Computed values

At the HSE06+D3(BJ) level, rhombohedral IrAgCuBr6 (space group R3, no. 146) (-1.2% (0001) biaxial strain) shows a calculated band gap E_g of 0.00 eV.

According to RS-DDH, PbAt2 (space group P63mc) has a calculated band gap E_g of 2.19 eV.